Calculated properties

[RPBE//rev-vdW-DF2] Mo(321) slab with a CH3O adsorbate layer, supercell area of 1.11 nm²: integral formation energy per adsorbate at 0.9 nm⁻² coverage, vs. CH4(g), H2O(g) and H2(g) = -0.18 eV, integral formation energy per adsorbate at 3.6 nm⁻² coverage, vs. CH4(g), H2O(g) and H2(g) = -0.12 eV, integral formation energy per adsorbate at 5.4 nm⁻² coverage, vs. CH4(g), H2O(g) and H2(g) = -0.01 eV, integral formation energy per adsorbate at 8.1 nm⁻² coverage, vs. CH4(g), H2O(g) and H2(g) = 0.35 eV, integral formation energy per adsorbate at 9.0 nm⁻² coverage, vs. CH4(g), H2O(g) and H2(g) = 0.51 eV, integral formation energy per adsorbate at 10.8 nm⁻² coverage, vs. CH4(g), H2O(g) and H2(g) = 0.87 eV
[optB88-vdW//rev-vdW-DF2] C adlayer on the mixed Co/Si-terminated CoSi2(110) surface, supercell area of 1.21 nm² (remark: not checked against measurements; the surface itself rearranges; at best metastable in rev-vdW-DF2): average formation energy per adsorbate at a coverage of 9.1 nm⁻², relative to gas-phase CH4 and H2 = 2.48 eV